DFT results

VPt7Ge2 (I4/mmm) | r2SCAN | theoretical band-gap energy 0.00 eV
α-PbO (P4/nmm), +2% uniaxial strain along [100], other dimensions held | r²SCAN+rVV10 | CBM effective mass 0.33 m₀
LiHfRhSn (F$\bar{4}$3m) | r2SCAN | CBM effective mass 2.20 m₀
ZrCrNi$_{4}$Te$_{6}$ (Pm) | r²SCAN+rVV10 (remark: doubtful) | net magnetization 0.04 μ_B/atom
Na$_{4}$UO$_{5}$ (I4/m), +2.25% uniaxial strain along [001] | HSE06+BSE (remark: doubtful) | exciton binding energy (lowest direct state) 2.228 eV | energy of the first bright exciton 3.093 eV
V$_{6}$CrGe (Pm$\bar{3}$) | MACE-MPA-0 (machine-learned potential) | longitudinal sound velocity v$_{l}$ (polycrystalline) 5.877 km s⁻¹ | transverse sound velocity v$_{t}$ of the polycrystalline aggregate 3.206 km s⁻¹ | Debye temperature from elastic constants 453.7 K
Pb$_{2}$HgS$_{2}$Cl$_{2}$ (C2/m) | HSE06 | theoretical direct gap E$_{g}$,dir 3.274 eV
Ta$_{5}$W$_{3}$ (Im$\bar{3}$m) | PET-OMat-S (machine-learned potential) | frequency of the lowest Γ-point optical mode (negative values denote imaginary frequencies) 113.9 1/cm